Computed values

| Formula | Case | Theory | Remark | min E_seg vs. substitutional solute in bulk Nb (E_seg < 0: segregation favored) [eV] |
|---|---|---|---|---|
| Co at the Σ5 (310)[001] symmetric tilt grain boundary in bcc Nb | one solute atom per 0.86 nm² | r2SCAN | this method missed its lab check; the two sides sheared, so it depends on the coverage | -0.89 |